PBEsol+DMFT gives C40 CrSi₂ (P6₂22) ((0001) biaxial strain, ε = -1.5%) a largest local d moment surviving at long times in the paramagnet of 0.000 μ_B and an instantaneous d-shell moment (maximum over sites) of 1.794 μ_B.
PBEsol+DMFT predicts that tetragonal CoSi₂ (I4/mcm) (at p = 4.5 GPa) has a largest local d moment surviving at long times in the paramagnet of 0.073 μ_B, an instantaneous d-shell moment (maximum over sites) of 1.312 μ_B and an effective mass enhancement of 1.147.
PBEsol+DMFT gives Ti2Ta5Hf (I4/mmm) a largest local d moment surviving at long times in the paramagnet of 0.258 μ_B, an instantaneous d-shell moment (maximum over sites) of 1.625 μ_B and an effective mass enhancement of 1.076.
PBEsol+DMFT gives D022 Ni₃V a largest local d moment surviving at long times in the paramagnet of 0.257 μ_B, an instantaneous d-shell moment (maximum over sites) of 1.909 μ_B and an effective mass enhancement of 1.414.
PBEsol+DMFT gives tetragonal C₃TiZr₂ (I4/mmm) a largest local d moment surviving at long times in the paramagnet of 0.004 μ_B, an instantaneous d-shell moment (maximum over sites) of 1.475 μ_B and an effective mass enhancement of 1.016.
PBEsol+DMFT predicts that trigonal CrTa₅ (P-3m1) has a largest local d moment surviving at long times in the paramagnet of 0.486 μ_B, an instantaneous d-shell moment (maximum over sites) of 2.071 μ_B and an effective mass enhancement of 1.109.
PBEsol+DMFT gives CaTi2Ir2 (I4/mmm) a largest local d moment surviving at long times in the paramagnet of 0.132 μ_B, an instantaneous d-shell moment (maximum over sites) of 1.590 μ_B and an effective mass enhancement of 1.118.
PBEsol+DMFT predicts that HgMn4S2Te3 (R3m) (remark: not the ground state) has a largest local d moment surviving at long times in the paramagnet of 4.838 μ_B and an instantaneous d-shell moment (maximum over sites) of 4.855 μ_B.
PBEsol+DMFT gives tetragonal HfO₄V (I4₁md) a largest local d moment surviving at long times in the paramagnet of 0.899 μ_B, an instantaneous d-shell moment (maximum over sites) of 1.552 μ_B and an effective mass enhancement of 3.077.
PBEsol+DMFT gives tetragonal PdTiZr (P4/nmm) a largest local d moment surviving at long times in the paramagnet of 0.130 μ_B, an instantaneous d-shell moment (maximum over sites) of 1.666 μ_B and an effective mass enhancement of 1.087.
PBEsol+DMFT predicts that Mn3FeNi2 (P4/mmm) (-1.5% biaxial strain in the (110) plane) has a largest local d moment surviving at long times in the paramagnet of 3.517 μ_B and an instantaneous d-shell moment (maximum over sites) of 3.674 μ_B.
PBEsol+DMFT predicts that W2MoSi6 (C222) has a largest local d moment surviving at long times in the paramagnet of 0.054 μ_B and an instantaneous d-shell moment (maximum over sites) of 1.671 μ_B.
PBEsol+DMFT gives orthorhombic CoIrMnSn (Pmmm) a largest local d moment surviving at long times in the paramagnet of 3.572 μ_B and an instantaneous d-shell moment (maximum over sites) of 3.724 μ_B.
PBEsol+DMFT gives rhombohedral Fe₂Se₃ (R-3c) a largest local d moment surviving at long times in the paramagnet of 0.460 μ_B, an instantaneous d-shell moment (maximum over sites) of 1.744 μ_B and an effective mass enhancement of 1.543.
PBEsol+DMFT gives orthorhombic Fe₂NiPd (Cmmm) (in the Fe₂PtPd lattice) a largest local d moment surviving at long times in the paramagnet of 2.692 μ_B and an instantaneous d-shell moment (maximum over sites) of 2.862 μ_B.
PBEsol+DMFT gives rhombohedral Ag₃LiSSe₃Ti (R3m) a largest local d moment surviving at long times in the paramagnet of 0.057 μ_B and an instantaneous d-shell moment (maximum over sites) of 1.527 μ_B.